beta-Ge3N4 [P63/m], neutral H interstitial, 28-atom cell, N-rich | PBEsol | defect formation energy 1.93 eV
Sn<sub>2</sub>SSe [Pmc2<sub>1</sub>], isolated sheet, 3-layer | LDA (remark: doubtful) | ionization potential 4.71 eV